Calculated properties

Compound  System  Functional  Remark  Result
substrate-free Hf0.5Zr0.5O2 film 10 cation layers thick, cut parallel to the (111) plane of the monoclinic P21/c crystal  alternating Hf and Zr planes, bare surfaces  r2SCAN+rVV10  not checked against measurements  mean bond length of O bound to 2 cations (at the face with the higher vacuum level) 2.00 Å; mean Bader charge of O bound to 2 cations (at the face with the higher vacuum level) -1.25 e; mean bond length of O bound to 3 cations (at the face with the higher vacuum level) 2.15 Å; mean Bader charge of O bound to 3 cations (at the face with the higher vacuum level) -1.33 e; mean bond length of O bound to 4 cations (at the face with the higher vacuum level) 2.21 Å; mean Bader charge of O bound to 4 cations (at the face with the higher vacuum level) -1.34 e
a free-standing (210) film of 7 cation layers cut from antipolar orthorhombic (Pbca) ZrO2  indexed on a 10.1 × 5.3 × 5.1 Å cell, bare  r2SCAN+rVV10  not checked against measurements  mean bond length of O bound to 2 cations (at the face with the higher vacuum level) 2.01 Å; mean Bader charge of O bound to 2 cations (at the face with the higher vacuum level) -1.27 e; mean bond length of O bound to 3 cations (at the face with the higher vacuum level) 2.16 Å; mean Bader charge of O bound to 3 cations (at the face with the higher vacuum level) -1.32 e
a free-standing (001) film of 3 cation layers cut from polar orthorhombic (Pca21) HfO2  polar axis c, bare  r2SCAN+rVV10  not checked against measurements; it may have no barrier to the lower form; only metastable  mean bond length of O bound to 2 cations (at the polarization's positive face) 1.99 Å; mean Bader charge of O bound to 2 cations (at the polarization's positive face) -1.29 e; mean bond length of O bound to 4 cations (at the polarization's positive face) 2.25 Å; mean Bader charge of O bound to 4 cations (at the polarization's positive face) -1.38 e